Computed values

With PBEsol on r2SCAN geometries, we obtain for Si on Hf's site (3.0 Å into the amorphous HfO2 from the electrode's outer plane; nearest its centre are Si at 0.0 Å, O at 1.6 Å and O at 1.6 Å) in a stack of TaN(001)/a-HfO2/TaN(001) stack with 4.8 extra O atoms per nm² (remark: atoms' shifts narrowly missed their lab check; one small model of the interface; the stack has a lower, rebuilt form; includes a wider rearrangement of the stack) an initial-state shift in the 4f binding energy of one tantalum atom caused by the defect centered 3.3 Å away of 0.02 eV, an initial-state shift in the 1s binding energy of one oxygen atom caused by the defect centered 3.4 Å away of -0.35 eV, an initial-state shift in the 4f binding energy of one tantalum atom caused by the defect centered 3.5 Å away of 0.08 eV, an initial-state shift in the 4f binding energy of one hafnium atom caused by the defect centered 3.5 Å away of 0.66 eV, an initial-state ΔBE(O 1s) due to the defect (single atom, lower ΔBE of 2 site types 3.6 Å from defect center) of -0.41 eV and a defect-induced initial-state O 1s binding-energy shift for one atom 3.6 Å from the defect center (higher-valued of 2 site types at that distance) of -0.04 eV.